Computed values

| Crystal | System | Theory | Remark | Result |
|---|---|---|---|---|
| clean In0.5Ga0.5As(110) surface | Cl atom (bonded to Mo, and to In of the surface) of intact adsorbed MoO2Cl2, 0.69 nm⁻² coverage | r2SCAN+rVV10 | the alloy is an ordered stand-in | Cl–Mo bond length 2.48 Å; adsorbate–surface Cl–In bond length 2.77 Å; height above the topmost non-hydrogen atom of the adsorbate-free surface 1.1 Å |
| pristine (001) facet of C54-type TiSi2 | Cl atom (bonded to Mo) of intact adsorbed MoCl5, 0.64 nm⁻² coverage | r2SCAN+rVV10 | the thin slab distorts; the surface is metastable, as it has a lower form; at best metastable, as a reacted form is lower | Cl–Mo bond length 2.38 Å; height above the topmost non-hydrogen atom of the adsorbate-free surface 4.4 Å |
| Ir(111) (clean surface) | Cl atom (in Cl2MoO; bonded to Mo) of the adsorbed product of the step MoO2Cl2 → MoOCl2* + O*, 0.98 nm⁻² coverage | r2SCAN+rVV10 | the product may have lower forms | Cl–Mo bond length 2.26 Å; height above the topmost non-hydrogen atom of the adsorbate-free surface 3.8 Å |